Q: What does r2SCAN give for Mn₃Ni₃SbAs₂ (Imm2, orthorhombic)?
A: The largest atomic magnetic moment is 3.76 μ_B, the magnetic polarization J is 1.01 T, the absolute DOS spin polarization at EF is 71 % and the energy advantage of parallel spin alignment over the best alternative arrangement is 174 meV per magnetic atom.

Q: What does r2SCAN give for SrNi (P6₃/mmc, hexagonal)?
A: The largest atomic magnetic moment is 0.45 μ_B, the magnetic polarization J is 0.03 T, the absolute DOS spin polarization at EF is 29 % and the energy advantage of parallel spin alignment over the best alternative arrangement is 15 meV per magnetic atom.

Task: estimate the r2SCAN result for K₂CoMnF₆ (Fm3̄m, cubic).
Answer: largest atomic magnetic moment 4.17 μ_B, magnetic polarization J 0.17 T and energy advantage of parallel spin alignment over the best alternative arrangement -75 meV per magnetic atom

Q: What does PBE give for BaUHg₆ (P6̄m2, hexagonal)?
A: The net magnetic moment μ is 0.00 Bohr magnetons per atom.